Simulation summary

## zinc-blende AlAs in F-43m
r2SCAN results
bulk modulus: 77 GPa
lab value: bulk modulus = 77 GPa (zincblende)

## WMoSe2S2 in P3m1, 4 + 4 superlattice
rVV10 results
density: 6.975 g/cm³
mean distance to the nearest neighbour: 2.505 Å
lattice constant a: 3.281 Å
lattice constant c: 25.63 Å
mean distance from Se to its 3 nearest neighbours: 2.557 Å
mean distance from S to its 3 nearest neighbours: 2.453 Å

## HfSeTe, 2D slab
PBE results
theoretical band gap: 0.0 eV

## TaNbVC2 in R3m
PBE results
formation energy: -0.6 eV per atom

## ordered Ga0.5Al0.5Sb0.5As0.5 in Cm, m/n superlattice, m = 2, n = 2
PBEsol results
hole mass (harmonic mean over directions): 0.113 m_e

## TaSe2, 2D slab, bilayer, 0° twist, Se atop Se
LDA results
density of states within about 0.2 eV of the Fermi level: 0.816 states/eV per atom

## MnFe3Ni3Co in Amm2, m/n superlattice, m = 1, n = 1
LDA results
density of states within about 0.4 eV of the Fermi level: 1.338 states/eV per atom
spin polarisation near the Fermi level: -52.28 %
largest spin moment on one atom: 3.020 μB

## V6NiSi in Pm-3, m/n superlattice, m = 1, n = 1
PBEsol results
volume: 13 Å³ per atom

## HfTiN in Cmmm, m/n superlattice, m = 1, n = 1
PBE results
density: 9.525 g/cm³
mean distance to the nearest neighbour: 2.141 Å
lattice constant a: 7.027 Å
lattice constant b: 7.563 Å
lattice constant c: 3.154 Å
mean distance from Ti to its 3 nearest neighbours: 2.110 Å

## MoS2, 2D slab, 2L, θ = 180°, S-over-hollow registry
r2SCAN+rVV10 results
electron affinity: 4.3 eV

## ZrSnGeSiO8 in Pm, m/n superlattice, m = 2, n = 2
rigid-ion Morse (force field) results
volume: 11 Å³ per atom

## Sb2Se2Te, 2D slab, 2L, θ = 180°, Se atop Te
SCAN results
electron affinity: 4.7 eV

## WS2 in P63/mmc
PBE+D3(BJ) results
static dielectric constant: 12

## SnSiCS, 2D slab
PBEsol results
remark: doubtful
electron affinity: 3.6 eV

## GaAlSe3 in Cc
WC results
mean electron effective mass: 0.17 electron masses

## HfZrSO in P3m1, m/n superlattice, m = 1, n = 1
HSE06 results
theoretical band gap: 0.0 eV

## ordered ScVAl0.5Ga0.5As in Pm, m/n superlattice, m = 1, n = 1
PET-OMAD-S (machine-learned potential) results
shear modulus (Hill average): 59.51 GPa
Young's modulus (Hill average): 152.2 GPa
highest zone-centre vibration of the computed cell: 376.5 cm⁻¹

## ordered Hf0.5Zr0.5SnS3Se in P3m1, m/n superlattice, m = 2, n = 2
PBE+D3(BJ) results
formation energy: -1.0 eV per atom

## Cu2RhNiAl4 in Pmm2
PBEsol results
density of states within about 0.4 eV of the Fermi level: 0.315 states/eV per atom

## ordered Sn0.5Ge0.5Se2 in P-3m1, m/n superlattice, m = 2, n = 2
PBE+D3(BJ) results
formation energy: -0.2 eV per atom

## HfSTe, 2D slab
PBE results
density of states within about 0.2 eV of the Fermi level: 0.223 states/eV per atom

## YNbO4 in P21
PBE results
hole mass (harmonic mean over directions): 2.013 m_e

## ZrS2, 2D slab, bilayer, 180° twist, S on top of S
PBE+D3(BJ) results
binding energy of the two layers: 0.270 J/m²

## Fe2CoNi2 in Cm
PBE results
formation energy: 0.0 eV per atom

## ferroelectric LiNbO3
RPBE results
remark: doubtful
mean electron effective mass: 1.42 electron masses

## VGeSe4 in P-3m1, m/n superlattice, m = 1, n = 1
optB86b-vdW results
theoretical band gap: 0.0 eV

## IrCoSi2 in Pmc21
PBE results
density: 9.888 g/cm³
mean distance to the nearest neighbour: 2.310 Å
lattice constant a: 3.025 Å
lattice constant b: 6.214 Å
lattice constant c: 5.492 Å
mean distance from Ir to its 10 nearest neighbours: 2.641 Å

## ordered Cd2Mg0.5Zn0.5N2 in P4/mmm, m/n superlattice, m = 1, n = 1
SevenNet-l3i5 (machine-learned potential) results
formation energy: 0.4 eV per atom

## ordered In0.25Al0.75As0.5P0.5 in Pmm2, m/n superlattice, m = 2, n = 2
PBEsol+D3 results
theoretical band gap: 1.2 eV

## Cd4S2TeSe in P-4m2, 2 + 2 superlattice
PET-MAD-S 1.6 (machine-learned potential) results
volume: 28 Å³ per atom

## ordered Na0.5Li0.5Ti2O3 in P-3m1, m/n superlattice, m = 1, n = 1
PBE results
density: 4.383 g/cm³
mean distance to the nearest neighbour: 2.127 Å
lattice constant a: 3.034 Å
lattice constant c: 15.09 Å
mean distance from Na to its 6 nearest neighbours: 2.383 Å
mean distance from Li to its 6 nearest neighbours: 2.189 Å

## KTlTeCl6 in R-3m, m/n superlattice, m = 2, n = 2
PET-OMat-S (machine-learned potential) results
volume: 31 Å³ per atom